Computed values

PBEsol run on monoclinic Na4Hg4TeSe3 (space group Cm) finished: formation energy from the elements = -0.53 eV atom⁻¹
SevenNet-0 (machine-learned potential) run on monoclinic Sr5Te4Se (space group C2/m) finished: formation energy from the elements = -1.81 eV atom⁻¹